Q: What does the RPA on formation and cohesion (on PBEsol's orbitals) give for AuCu3-type ScIn₃ (Pm3̄m, cubic)?
A: The E_coh (RPA) is 3.02 eV atom⁻¹.

Task: estimate the r2SCAN+rVV10 result for TlLuSCl₂ (Pnma, orthorhombic).
Answer: formation energy -2.00 eV atom⁻¹

Q: What does r2SCAN meta-GGA give for Fe₂Ga₂SiN₅ (C2, monoclinic)?
A: The largest atomic magnetic moment is 3.20 μB, the volume magnetization μ_0M is 0.00 T, the abs((N_↑ − N_↓)/(N_↑ + N_↓)) at E_F is 0.0 % and the lowest energy among non-FM spin configurations, referenced to FM is -195 meV per magnetic atom.

Q: What does HSE06 hybrid DFT give for CaLaNS (Pnma, orthorhombic)?
A: The theoretical electronic band gap is 2.17 eV.

Q: What does r2SCAN meta-GGA give for VIrGe (F4̄3m, cubic)?
A: The volumetric mass density is 10.76 g/cc, the formation energy ΔE_cp relative to the most competing phases is -110 meV/atom and the cohesion energy is 5.79 eV atom⁻¹.

Task: estimate the r2SCAN meta-GGA result for LiLaS₂ (R3̄m, rhombohedral).
Answer: volumetric mass density 3.75 g/cc, formation energy ΔE_cp relative to the most competing phases 64 meV/atom and cohesion energy 4.94 eV atom⁻¹

Q: What does r2SCAN+rVV10 give for K₄Ra₂PbAs₄ (P6₃cm, hexagonal) (remark: the crystal is unstable)?
A: The energy release (−ΔE) on reactive uptake of O₂ is 7.75 eV per molecule.

Q: What does r2SCAN+rVV10 give for YC₇I₂ (C2/m, monoclinic)?
A: The volumetric mass density is 4.08 g/cc, the cohesion energy is 6.54 eV atom⁻¹ and the density of states at the Fermi level is 0.169 per eV per atom.

Task: estimate the r2SCAN+rVV10 result for Cs₂KSb (F4̄3m, cubic).
Answer: volume 43.2 A^3/atom

Task: estimate the r2SCAN meta-GGA result for Mn4FeIr (P-1).
Answer: formation energy -0.17 eV atom⁻¹

Q: What does r2SCAN meta-GGA give for K₂CdGe (Cmcm, orthorhombic)?
A: The theoretical smallest valence-to-conduction band separation at the same k-point is 0.51 eV.

Task: estimate the DFT (PBE) result for SrZnSiO₄ (Cc, monoclinic).
Answer: net magnetic moment μ 0.00 μ_B/atom

Q: What does r2SCAN meta-GGA give for MgBe₂H₆ (I4̄2d, tetragonal)?
A: The volumetric mass density is 0.86 g/cc, the formation energy ΔE_cp relative to the most competing phases is 47 meV/atom and the cohesion energy is 2.69 eV atom⁻¹.

Q: What does DFT (PBE) give for LiCa₂MnH₆ (Fm3̄m, cubic)?
A: The volume is 9.1 A^3/atom.

Task: estimate the r2SCAN meta-GGA result for LaYO₃ (P2₁/m, monoclinic).
Answer: volumetric mass density 6.13 g/cc, formation energy ΔE_cp relative to the most competing phases 40 meV/atom and cohesion energy 7.05 eV atom⁻¹

Q: What does r2SCAN+rVV10 give for CsNaIn₂Te₄ (I422, tetragonal)?
A: The formation energy is -0.79 eV atom⁻¹.

Q: What does r2SCAN meta-GGA give for BaFeSi₂O₆ (I4/mmm, tetragonal)?
A: The theoretical smallest valence-to-conduction band separation at the same k-point is 2.06 eV.

Task: estimate the r2SCAN+rVV10 result for K₃Na₂Se₄I (R3̄m, rhombohedral).
Answer: volumetric mass density 3.12 g/cc, formation energy ΔE_cp relative to the most competing phases 28 meV/atom and cohesion energy 2.89 eV atom⁻¹

Q: What does r2SCAN+U give for Li₃Mn₂O₅ (P1̄, triclinic)?
A: The largest atomic magnetic moment is 3.26 μB, the volume magnetization μ_0M is 0.00 T and the lowest energy among non-FM spin configurations, referenced to FM is -9.6 meV per magnetic atom.

Task: estimate the a learned potential, on a structure that the potential relaxed and DFT didn't result for Ca₂ScAs₂ (P4/mbm, tetragonal).
Answer: mean atomic volume of the structure optimised with a machine-learned potential and not with DFT 23.73 A^3/atom, energy of formation ΔE_f from a machine-learned interatomic potential at the geometry optimized with that potential rather than DFT -1.117 eV atom⁻¹ and ML-potential decomposition energy (negative if stable, structure relaxed by the potential and not by DFT) 178 meV/atom

Task: estimate the r2SCAN+rVV10 result for PdCl₃ (R3̄, rhombohedral).
Answer: volume 22.4 A^3/atom

Task: estimate the DFT (PBE) result for LuBi₂O₄I (P4/mmm, tetragonal).
Answer: bulk modulus 66 GPa

Q: What does r2SCAN meta-GGA give for GdHfOs₂ (Fm3̄m, cubic)?
A: The G is 85 GPa and the E is 220 GPa.

Task: estimate the HSE06 hybrid DFT result for PdSeO₄ (C2/c, monoclinic).
Answer: net magnetic moment μ 0.00 μ_B/atom